ωB97X-D3(BJ) gives the exit-channel complex of the protolysis TiH2Br2(g) + H2(g) → TiH3Br(g) + HBr(g) (in the singlet electronic state) a scissile Ti–Br bond distance of 2.70 Å, a Mayer bond order of the Ti–Br bond broken in the reaction of 0.40, an internuclear distance R(H-H) of the bond that undergoes scission of 3.08 Å, a Mayer index for the H–H bond that undergoes scission of 0.00, a d(Ti–H) for the bond formed by the reaction of 1.69 Å and a MBO(Ti–H) for the bond formed during the reaction of 0.97.

r2SCAN+rVV10 predicts that the reaction GeH3(g) + H* → GeH4(g) (abstraction by a radical) at a surface Si atom on Si(111):H (lateral cell area of 1.15 nm²) (remark: not checked against measurements) has an adsorption energy before reaction (negative if bound) of -0.19 eV, a net reaction energy including product desorption, from separated reactants to separated products of -0.26 eV, a ΔE_rxn from the separated reactants to the adsorbed products, prior to desorption of -0.41 eV and a desorption energy of the gas-phase product of 0.15 eV.

detailed balance with unit sticking on optB88-vdW//rev-vdW-DF2 gives H2O adsorbed on the Ir (100) facet (remark: the same calculation in rev-vdW-DF2 missed its lab check on binding energies) a log10 of the rate constant for desorption in s⁻¹ at 200 °C of 9.5, a log10 of the rate constant for desorption in s⁻¹ at 300 °C of 10.3 and a log10 of the rate constant for desorption in s⁻¹ at 400 °C of 10.9.

r2SCAN meta-GGA predicts that an N vacancy with added H near the interface of Si3N4 on the polar faces of Al0.25Ga0.75N (1.2 Å into amorphous Si3N4 from interface 1 (metal-polar Al0.25Ga0.75N(0001)/Si3N4)) (remark: one site in one model; not checked against measurements) has an E_b(H) at constant q = +1 (vs. free H atom, E_b > 0 means bound) of 2.17 eV, an E_b(H) at constant q = 0 (vs. free H atom, E_b > 0 means bound) of 2.97 eV and a hydrogen binding energy referenced to the isolated atom in the n-type limit (Fermi energy at the CBM of Al0.25Ga0.75N, positive if favorable) of 2.63 eV.

HSE06 on r2SCAN geometries gives an O atom (bonded to 2 In, 1 Ga and 1 Zn; 3.25 Å from the defect) at an O vacancy holding one H (charge +1; as H on metal; the missing O was bonded to 2 In and 2 Zn; nearest metals Zn at 1.7 Å, Zn at 1.8 Å, In at 2.5 Å, In at 2.7 Å and Zn at 3.6 Å) in amorphous phase of In-Ga-Zn-O with 3:1:1 cation stoichiometry (remark: such values missed their lab check; a learned potential made the glass) a C_Q (e²qQ/h) of ¹⁷O of 2.84 MHz.

TASK gives N-on-O substitutional defect near the amorphous Al2O3/amorphous InGa3Zn2O8 heterointerface (2.5 Å from interface 1 on the amorphous InGa3Zn2O8 side) (remark: one site in one model; a metastable level in HSE06; includes a wider rearrangement of the stack; an unsure charge correction; the same calculation in HSE06 missed its lab check) a (+3/+2) charge transition level above the VBM of amorphous InGa3Zn2O8 of 1.44 eV and a (+2/+1) charge transition level above the VBM of amorphous InGa3Zn2O8 of 1.59 eV.

r2SCAN meta-GGA gives an O atom (bonded to 2 Ga and 2 Zn; 3.73 Å from the defect) at an O vacancy holding two H (charge 0; as two H on metals; the missing O was bonded to 2 Ga and 1 Zn; nearest metals Ga at 1.7 Å, Ga at 1.9 Å, Zn at 2.0 Å, Zn at 3.0 Å and Ga at 3.1 Å) in amorphous oxide of Ga and Zn in the atomic ratio 2:1 (remark: not checked against measurements; a learned potential made the glass; with the core hole its sign may differ) an initial-state ΔBE(O 1s) vs. the O mean in the defect-free film of -0.40 eV and an initial-state O 1s core-level binding energy shift relative to the same atom in the defect-free structure of -0.01 eV.

HSE06 on r2SCAN+rVV10 geometries predicts that tetragonal ZrO2 in P42/nmc with La at 6.25% and Sc at 6.25% of the cation sites and O vacancies at 3.12% of the O sites for charge neutrality (cell and ions relaxed to zero stress, single Zr28La2Sc2O62 SQS cell) (remark: not checked against measurements; a more distorted form of the stress-free polar phase is lower; the tetragonal cell is distorted, and is tetragonal only on average) has a shift of the highest occupied level from its position in the polar Pca2_1 phase, using anion alignment of -0.17 eV and a ΔE_CBM vs polar Pca21 phase (anion alignment) of 0.39 eV.

DD-PBE0 on HSE06 geometries gives the B–N complex (BN–NB) in h-BN (P63/mmc) (at the measured lattice, charge -1, spin 1/2, about C1 symmetry, nucleus: B with 2 N at 1.44 to 1.49 Å and 1 B at 1.60 Å, with the most spin) (remark: this charge is never the stable one) a ¹¹B isotropic HFCC of 1.46 MHz, an A_dip(¹¹B) (A∥ = A_iso + 2A_dip) of 19.6 MHz, a ¹¹B quadrupolar coupling constant C_Q of 2.73 MHz and an integrated spin magnetization in the atom's Voronoi volume of 0.298 electrons.

TASK on r2SCAN geometries gives the P-4m2 phase of GaAlAs2 with tellurium substituted for 1.56% of its arsenic atoms (3.4×10²⁰ dopants per cm³) (ordered alloy, periodic dopants in charge state q = 0, undoped lattice parameters from r2SCAN, w/o SOC) (remark: not checked against measurements) a Fermi energy measured from the bottom of the conduction band for rigid filling of the undoped host bands with as many electrons of 0.369 eV and a g(E_F) of the undoped host in the rigid-band model at equal electron concentration of 2.9e+21 per eV per cm³.

rev-vdW-DF2 predicts that W substituting for Al at the coincidence interface of Al3Sc(111) with two sheets of graphene (one solute atom per 0.87 nm², matched at 3:16 surface cells, rotated by 30°, graphene strained by 1.8% and 1.8%) (remark: not checked against measurements; an idealized interface, with no sites tried inside the graphene) has a ΔE_seg for the lowest-energy segregation site, bulk Al3Sc substitutional reference (negative = attractive) of 0.14 eV.

r2SCAN meta-GGA gives an O atom (bonded to 3 Ga; 2.91 Å from the defect) at an O vacancy holding two H (charge 0; as two H on metals; the missing O was bonded to 3 Ga; nearest metals Ga at 1.8 Å, Ga at 2.1 Å, Ga at 2.2 Å, Ga at 3.1 Å and Zn at 3.4 Å) in amorphous oxide of Ga and Zn in the atomic ratio 5:1 (remark: not checked against measurements; a learned potential made the glass; with the core hole its sign may differ) an initial-state ΔBE(O 1s) vs. the O mean in the defect-free film of -0.06 eV and an initial-state O 1s core-level binding energy shift relative to the same atom in the defect-free structure of 0.04 eV.

DD-r2SCAN gives the N–N complex (NO–NO) in cubic Y2O3 (Ia-3) (charge-state-specific ground-state geometry) (remark: not checked against measurements) a relaxation volume at charge +3, Fermi level at the top of the valence band of 12.0 Å³ and a relaxation volume ΔV_rel of the +3 charge state, Fermi energy at the conduction band edge of 26.1 Å³.

HSE06+D3(BJ) predicts that an O vacancy with added NH near the interface of amorphous HfO2 on single-layer WS2 (1.1 Å from interface 1 on the amorphous HfO2 side) (remark: one site in one model; a metastable level; this method missed its lab check) has a defect level (+1/0) above the valence band edge of monolayer WS2 of 0.37 eV.

HSE06 at r2SCAN's lattice gives Ge on Si's site next to Si on N's site in beta-Si3N4 (P63/m) (charge +2, Cs symmetry, local vibrational mode: the 3rd highest of 3, mostly of atoms other than the defect's Si, in a phonon gap) (remark: its lab check passed, but had no case like this; may lie within the host's longitudinal optical band) a harmonic vibrational frequency of 764 cm⁻¹.

PBEsol at r2SCAN's lattice gives the O–Si complex (OP–SiIn) in cubic InP (F-43m) (Cs-symmetric defect, net charge 0) a Si–O bond length at the defect (64-site supercell, single k-point) of 1.636 Å.

ωB97M-V//r2SCAN+rVV10 gives the reaction O-H* + AlCl3 → O-AlCl2* + HCl (first ligand exchange) on low-cristobalite SiO2(101) with 4.9 single silanol groups per square nanometre (lateral cell area of 1.63 nm²) (remark: r2SCAN+rVV10 missed its lab check on barriers; a lower path may exist) a highest minimum-to-saddle barrier of 0.67 eV and an activation energy of the reverse step, largest rise from a minimum to a saddle of 0.64 eV.

LAK on r2SCAN geometries gives an O atom (bonded to 2 Ga and 1 Zn at 1.84 to 1.91 Å) in amorphous Ga-Zn oxide (Ga:Zn = 1:2) (defect-free, quenched sample 5) (remark: such values missed their lab check; a learned potential made the glass) a C_Q (e²qQ/h) of ¹⁷O of 4.30 MHz.

rev-vdW-DF2 gives HCOO adsorbed on the (110) face of molybdenum with an existing adlayer of 2.3 EtCp/nm² (lateral cell area: 1.75 nm²) (remark: this method missed its lab check on clean surfaces) a ΔE_form with H2O, CH4 and H2 gases as the energy reference of -0.09 eV.

r2SCAN+rVV10 predicts that t-Hf0.5Zr0.5O2:Tb (P42/nmc) with 18.8% Tb on the cation sublattice and 4.69% charge-compensating V_O on the O sublattice (cell and ions relaxed to zero stress, single Hf13Zr13Tb6O61 SQS cell) (remark: the tetragonal cell is distorted, and is tetragonal only on average; nearer to cubic than to tetragonal) has an effective coordination of Tb atoms of 7.3, an average bond length of Tb of 2.343 Å, an effective coordination of Hf atoms of 6.8, an average bond length of Hf of 2.136 Å, an effective coordination of Zr atoms of 6.8 and an average bond length of Zr of 2.156 Å.

binary-encounter-Bethe (BEB) theory on G0W0 levels//ωB97X-D3(BJ) gives gaseous ReO2Cl2 (name: dichlorodioxorhenium) (remark: not checked against measurements) a total cross section for ionization by electron impact at 10 eV of 0.0398 Å², a total cross section for ionization by electron impact at 12 eV of 0.159 Å², a total cross section for ionization by electron impact at 15 eV of 1.25 Å², a total cross section for ionization by electron impact at 20 eV of 4.37 Å², a total cross section for ionization by electron impact at 30 eV of 8.76 Å² and a total cross section for ionization by electron impact at 50 eV of 12.6 Å².

r2SCAN meta-GGA gives P on Ge's site next to interstitial O in zinc-blende SiGe (F-43m) (an ordered alloy, charge -1, C2v symmetry, atom: the defect's O, with 2 Si as neighbours) a largest principal self-force constant with all other atoms frozen of 25.0 eV/Å², an on-site force constant along the intermediate principal axis (all other atoms fixed) of 12.1 eV/Å² and a smallest eigenvalue of the on-site force-constant matrix with all other atoms held fixed of 2.95 eV/Å².

r2SCAN meta-GGA gives an O atom (bonded to 2 In and 2 Zn; 3.57 Å from the defect) at an O vacancy with one H 2.4 Å away (charge -1; as H on metal; the missing O was bonded to 2 In and 2 Zn; the metals nearest to the vacant site are In at 1.8 Å, Zn at 2.2 Å, In at 2.4 Å, Zn at 2.4 Å and Zn at 3.5 Å) in amorphous In-Zn oxide (In:Zn = 1:2) (remark: such values missed their lab check; a learned potential made the glass; it may ionize in a larger cell; metals trap two of the electrons, and in HSE06 such forms are almost never as stable as charge +1) a C_Q (e²qQ/h) of ¹⁷O of -1.28 MHz and a quadrupole asymmetry parameter η of 0.24.

DD-r2SCAN gives an O self-interstitial (O_{i}) in hexagonal La2O3 (total magnetic moment 0 μB for q = 0 and 1 μB for q = -1, metastable configuration at q = -1) (remark: one charge is never the lowest (negative U)) a mass-weighted atomic displacement between the relaxed 0 and -1 charge states of 2.74 amu^½ Å and a max. atomic displacement, 0/-1 of 0.10 Å.

rev-vdW-DF2 gives the Re_5 cluster supported on bare rutile TiO2(110) (lowest-energy isomer identified, without surface reaction) (remark: the same calculation in r2SCAN+rVV10 missed its lab check; rests on an intact structure that is metastable against reacting with the surface; depends on the slab's thickness) an E_b/n relative to isolated adatoms (positive = attractive) of 2.23 eV and a detachment energy of one atom to an isolated adatom of 3.14 eV.

DD-PBE0 + transition-state theory with r2SCAN prefactors predicts that interstitial Cl in amorphous In-Ga-Zn oxide (In:Ga:Zn = 10:1:1) (mean over sites) (remark: a learned potential made the glass; not checked against measurements; a lower hop is often missed; one hop doesn't show how mobile it is) has a lg of the lowest-barrier Cl migration-hop rate in s⁻¹, charge -1, at 100 °C of -12.1, a lg of the lowest-barrier Cl migration-hop rate in s⁻¹, charge -1, at 250 °C of -4.8 and a lg of the lowest-barrier Cl migration-hop rate in s⁻¹, charge -1, at 400 °C of -0.7.

B3LYP-D4/C-PCM predicts that the fourth transition state in the aqueous cleavage of the Ti-O bond of Ti(OH)F2-OTi(OH)3 (a cluster model of TiO2) by H3PO4 (3 further explicit waters, etchant at 1 mol/L, a path on which the metal first binds the new group; at this point: Ti-O breaks) has an interatomic distance r(Ti-O) for the bond to the departing group of 3.027 Å and an imaginary frequency (absolute value) of 49 cm⁻¹.

HSE06 hybrid DFT gives Ga-site Ni (NiGa) in cubic GaAs (charge-state-specific ground-state geometry) a (0/-1) charge transition level above the VBM at -1.5% hydrostatic volume change of 0.120 eV, a (0/-1) charge transition level above the VBM at +1.5% hydrostatic volume change of 0.101 eV, a defect level (0/-1) above E_v with -2% biaxial strain in the (001) plane, in the energetically preferred orientation of 0.023 eV, a Fermi level above E_V at which the stable charge state changes between 0 and -1, for the lowest-energy defect orientation at -1% strain under uniaxial stress along [110] of 0.048 eV and a Fermi level above E_V at which the stable charge state changes between 0 and -1, for the lowest-energy defect orientation at +1% strain under uniaxial stress along [110] of 0.046 eV.

r2SCAN meta-GGA gives an N vacancy decorated with 2 F atoms in the interfacial region of Al2O3 on Al0.25Ga0.75N(0001) (Ga-face Al0.25Ga0.75N(0001)/Al2O3, interface no. 1, 1.5 Å on the Al0.25Ga0.75N side) (remark: one site in one model; includes a wider rearrangement of the stack; the same calculation in HSE06 missed its lab check) a +1/-1 trap level above the Al0.25Ga0.75N valence band edge of 2.41 eV.

r2SCAN+rVV10 predicts that a surface Ru atom (bonded to 9 Ru, and to F of the adsorbate; 1.2 Å below the adsorbate-free surface's top heavy atom; one of 2 alike) beside intact adsorbed TiF4 on (2×2)-O_hcp/Ru(0001) at θ_O = 0.25 (adsorbed at a surface density of 0.99 × 10¹⁴ per cm²) (remark: a bond of the surface opens) has a shortest Ru–Ru bond of 2.57 Å, a largest bond length d(Ru–Ru) of 2.74 Å and a length of the Ru-F bond to the adsorbed species of 2.16 Å.

ωB97M-V/C-PCM//B3LYP-D4 with no outer waters and a literature proton hydration energy gives the half-cell reaction [Ni(NH3)6]³⁺(aq) + e⁻ ⇌ [Ni(NH3)6]²⁺(aq) (remark: the same calculation in ωB97M-V/SMD missed its lab check) a standard reduction potential E° versus the standard hydrogen electrode of 2.16 V.

PBEsol ΔSCF on r2SCAN+rVV10 geometries gives a surface Ga atom (bonded to 3 O, and to O of the adsorbate; 0.2 Å below the adsorbate-free surface's top heavy atom) beside intact adsorbed MeOH on bare (010)-oriented β-Ga2O3 surface (adsorbed at a surface density of 0.73 × 10¹⁴ per cm²) (remark: its lab check passed, but had no case like this; the surface is metastable, as it has a lower form; its calibration, in a metal, may not carry over) a Ga 2p3/2 BE (vs. E_vac of the adsorbate-free surface, one-point calibration to experiment) of 1122.79 eV.